Simulation summary

[harmonic transition-state theory on rev-vdW-DF2] reaction Ni(tmeda)(C2H4)Cl* → Ni(tmeda)Cl* + C2H4* on Al/Ni-terminated NiAl(110), tmeda: tetramethylethylenediamine (remark: this method missed its lab check on barriers; a bond is so stretched that an adsorbate may be little more than its pieces; only an estimate, as no saddle converged): 200 °C forward rate constant, log10(k/s⁻¹) = 12.8, 300 °C forward rate constant, log10(k/s⁻¹) = 13.0, 400 °C forward rate constant, log10(k/s⁻¹) = 13.1
[harmonic transition-state theory on optB88-vdW//rev-vdW-DF2] Co(PF3)4(a) → Co(PF3)3(a) + PF3(a) at the Si-terminated CoSi2(111) surface (remark: the same calculation in rev-vdW-DF2 missed its lab check on barriers; the surface itself rearranges; the saddle is mainly another motion than the bond's breaking): 200 °C forward rate constant, log10(k/s⁻¹) = 6.0, 300 °C forward rate constant, log10(k/s⁻¹) = 7.1, 400 °C forward rate constant, log10(k/s⁻¹) = 7.9